Calculated properties

ZnGeAs2 (space group Pm) / rev-vdW-DF2 / formation energy -0.13 eV/atom; vs observed: ZnGeAs2 (I-42d): formation enthalpy = -73.2 kJ/mol
Rb2Ag2SiS4 (space group Fddd) / r2SCAN+rVV10 / formation energy -0.92 eV/atom
VAlCoO4 (space group Imma) / r2SCAN meta-GGA / formation energy -2.47 eV/atom
Pd5FeH (space group P3) / r2SCAN meta-GGA / formation energy -0.08 eV/atom